DFT results

| Formula | Case | Functional | Remark | Result |
|---|---|---|---|---|
| amorphous In-Zn-O with In:Zn = 2:1 | nearest metal to an H on metal at an O vacancy holding one H (charge -1; with two electrons trapped on metals) | HSE06 ΔSCF on r2SCAN geometries | not checked against measurements; a learned potential made the glass; most sites may ionize in a larger cell; some sites aren't minima in HSE06; some sites include a lasting rearrangement of the glass; most sites are probably less stable than at charge +1 | 1σ spread of the In 3d core-level binding-energy shift over 12 sites where that atom is In 0.21 eV; 1σ spread of the Zn 2p core-level binding-energy shift over 8 sites where that atom is Zn 0.13 eV |
| ZrO₂(-111) (monoclinic, clean surface) | Cl atom (in Cl3Si; bonded to Si, and to Zr of the surface; Cl-Si 2.26 Å, Cl-surface Zr 2.66 Å) of the adsorbed product of the step SiCl3* → SiCl2* + Cl* (earlier: Si2Cl6 dissociates at its bond to SiCl3; SiCl3 = trichlorosilyl), 0.75 nm⁻² coverage | r2SCAN on r2SCAN+rVV10 geometries | the product may have lower forms | ground-state QTAIM charge of Cl -0.72 e; final-state partial charge on Cl from Bader analysis, including the charge of the core hole -0.03 e; screening electrons gained by the adsorbate with the core hole (Bader count, which overstates charge transfer) 0.22 |